DFT results

Calculations on an O atom (bonded to 3 In; 3.90 Å from the defect) at interstitial H (charge -1; as H on metal; nearest metals In at 1.9 Å, In at 1.9 Å, In at 2.4 Å, Zn at 2.7 Å and In at 3.0 Å) in a-In–Ga–Zn–O with cation ratio In:Ga:Zn = 10:1:1 with r2SCAN meta-GGA (remark: not checked against measurements; a learned potential made the glass; usually not the lowest form at this charge; without the cell's charged background, about 0.2 eV higher per unit of positive charge; with the core hole its sign may differ) yield an initial-state O 1s binding-energy shift (relative to its element's mean in the defect-free film) of -0.32 eV and an initial-state O 1s binding-energy shift (relative to the same atom without the defect) of -0.07 eV.
With r2SCAN meta-GGA, we obtain for a Ga atom (bonded to 4 O; 3.23 Å from the defect) at interstitial H (charge -1; as H on metal; nearest metals Zn at 1.6 Å, In at 1.9 Å, Zn at 2.9 Å, In at 3.1 Å and Ga at 3.2 Å) in amorphous InGaZnO4 generated with a cooling rate of 270 K/ps (remark: such values missed their lab check; a learned potential made the glass; usually not the lowest form at this charge) a quadrupole coupling C_Q of ⁷¹Ga of 18.0 MHz and a field-gradient asymmetry η of 0.35.
Calculations on a freestanding 0.37-nm-thick (10-10)-oriented thin film of NbSi2 (P6222) ([0001] transport at 300 K, 5-atomic-layer slab with two Si-terminated surfaces, each cleaved 0.66 Å above the underlying Si layer) with RPBE on rescaled r2SCAN geometries (remark: not checked against measurements; very sensitive to the Fermi level) yield a ballistic conductance per width of 1.55 G₀/nm, a ballistic conductance per cross-sectional area of 0.323 ×10¹⁵ S/m², a ratio to the bulk's ballistic conductance per area of 0.949 and a ratio to the bulk's conductivity (at the same constant relaxation time) of 0.755.
Calculations on the adsorbed product of the step O-SiH(NMe2)2* + H → O-Si(NMe2)2* + H2 (earlier: SiH(NMe2)3 binds at O-H and loses NMe2 as HNMe2) on α-cristobalite SiO2(101) slab with single (Q3) silanols at a coverage of 4.9 nm⁻² (areal coverage of 0.61 per square nanometer) with r2SCAN on r2SCAN+rVV10 geometries (remark: the product may have lower forms) yield a shift of the vacuum level by the adsorbate (relative to the adsorbate-free surface) of -0.54 eV.
With r2SCAN meta-GGA, we obtain for Ar_i diffusion in baddeleyite (ZrO2) (path: the lowest for long-range travel within one plane, charge 0) (remark: not checked against measurements) a migration barrier of 2.40 eV, a migration volume (positive if pressure raises the barrier) of 10.2 Å³, a slope of the migration barrier with tensile biaxial strain in the (001) plane of -219 meV/% and a slope of the migration barrier with tensile strain under uniaxial stress along [100] of -73 meV/%.
With HSE06 hybrid DFT, we obtain for a nitrogen self-interstitial (N_i) in β-Si3N4 (spin-1/2 center with charge 0, near-Cs symmetry) a net spin on all the N atoms of 0.94 electrons and a net spin on all the Si atoms of 0.06 electrons.
With r2SCAN with half a core hole, we obtain for an O atom (neighbours Ga at 1.90 Å (which has 5 O), Zn at 1.91 Å (4 O), Zn at 2.01 Å (5 O), Zn at 2.22 Å (4 O)) in a-In–Ga–Zn–O with cation ratio In:Ga:Zn = 1:3:6 (defect-free quenched configuration #4, spectral broadening 1 eV, measured ZnO peak used as the energy calibration standard) (remark: such values missed their lab check; a learned potential made the glass) an onset of the O K-edge absorption (where the cross-section reaches 0.25 Mb) of 532.02 eV, a centroid of the O K-edge absorption (over 528 to 548 eV) of 539.05 eV, a peak energy of the O K-edge absorption (1st of 3 peaks) of 534.7 eV, a peak energy of the O K-edge absorption (2nd of 3 peaks) of 539.0 eV and a peak energy of the O K-edge absorption (3rd of 3 peaks) of 541.1 eV.
With B2GP-PLYP-D3(BJ)//ωB97X-D3(BJ), we obtain for gaseous NbO2F (name: fluorodioxoniobium) (remark: not checked against measurements) an adiabatic ionization energy of 10.93 eV, a vertical electron affinity of 2.01 eV, an adiabatic electron affinity of 2.21 eV and an anion vertical detachment energy of 2.24 eV.
Calculations on trivalent Si center back-bonded to two Si atoms and one O atom near the Si(001)/HfO2 interface (0.6 Å into the Si from interface 2, the lower (001) face of Si against HfO2, total charge 0, reaction: Si• + NH3 → Si-NH2 + H) with RPBE (remark: one path at one site in one model; the bonds that change differ from those named; the released atom ends up bonded, not free; not checked against measurements) yield an energy of the transition state relative to the neutral dangling bond alone and NH3 in the gas of 0.92 eV and an energy of the final state relative to the neutral dangling bond alone and NH3 in the gas of 0.57 eV.
With rev-vdW-DF2, we obtain for the reaction CCO* → CO* + C* on Mo(110) (remark: this method missed its lab check) an activation barrier from the adsorbed reactant of 0.84 eV.
With PBEsol + Landauer transport, we obtain for S on the Ni site at the (011) twin boundary in MnP-type NiSi (solute coverage 1.51 atoms/nm²) (remark: the same calculation in r2SCAN missed its lab check on pure metals' clean boundaries; may not be converged) a specific resistance added to the clean boundary's of 0.32 fΩ m², a specific resistance of 2.10 fΩ m², a mean electron reflection probability of 54.5 % and a Landauer conductance per area of 0.2595 ×10¹⁵ S/m².
Calculations on a monolayer of GeSe isostructural with SnS (under +2% uniaxial strain along the armchair direction, zigzag lattice constant fixed, relaxed from a polar initial structure) with DFT-LDA (remark: not checked against measurements) yield a valence band maximum relative to the vacuum above of -4.532 eV and a conduction band minimum relative to the vacuum above of -3.665 eV.